LaNiOs [Imma] by r²SCAN => ⟨V_Bader⟩(La) 19.1 Å3, ⟨V_Bader⟩(Ni) 14.3 Å3, ⟨V_Bader⟩(Os) 20.2 Å3
GaCuKF₆ [Pnma] by r2SCAN+U => Cu–F nearest-neighbor distance 1.87 Å, Ga–F nearest-neighbor distance 1.87 Å, K–F nearest-neighbor distance 2.81 Å
In₂PtY₅ [Pbam] by r²SCAN => real part of the dielectric function at 633 nm -4.5, ε″(633 nm) 17
In₂Cu₉Sc [R-3m] by r²SCAN => hyperbolic bandwidth 0.00 eV, ⟨ε2^inter⟩ (800–2500 nm) 54